First-principles data

calcite CaCO3 (space group R-3c) | r2SCAN+rVV10 | computed bandgap: 5.79 eV
(110)-oriented chalcopyrite GaLiTe2 surface, atoms: as cut | r2SCAN+rVV10 | E_vac − E_VBM (semilocal DFT): 5.33 eV | electron affinity Eea calculated with a semilocal XC functional: 3.31 eV
Zn3Cu2Ce (space group P6/mmm) | DFT-r2SCAN | crystallographic density Dx: 7.83 g/cm³ | decomposition energy ΔEd (compound minus competing phases): -38 meV per atom | E_coh: 2.99 eV/atom | density of states at the Fermi energy: 0.62 per eV per atom
Cr3S4-type FeTi2S4 (space group C2/m) | DFT-r2SCAN | V/N: 16.9 Å^3/atom
TiAl8Ge7O28 (space group P1) | DFT-HSE06 | computed energy gap including spin-orbit interaction: 5.70 eV | crystallographic density Dx: 3.96 g/cm³ | decomposition energy ΔEd (compound minus competing phases): 20 meV per atom
Ag4AuZn4 (space group I4/mmm) | DFT-r2SCAN | formation enthalpy: -0.07 eV/atom
InMnCuSe3 (space group Cm) | r2SCAN+rVV10 | maximum atomic magnetic moment μ_max: 4.22 μ_B | saturation magnetisation μ_0M_s: 0.00 T | energy advantage of parallel spin alignment over the best alternative arrangement: -41 meV per magnetic atom
(100)-oriented Ti8Sr7BaO24 surface (space group Pm-3m) | DFT-r2SCAN | surface energy: 1.20 J/m2